Computed values

Compound & Method & Conduction band offset of AlSb with respect to BiInO₃ [eV] \\
\hline
zinc-blende AlSb(110)/orthorhombic BiInO₃(010) stack & r2SCAN+rVV10 with HSE06 band edges & 0.25 \\